Simulation summary

formula, space group, theory, bulk modulus B [GPa]
CuMg2GaSe4, Pmn21, r²SCAN+rVV10, 59
SmCu2Ga2, P4/nmm, r²SCAN, 102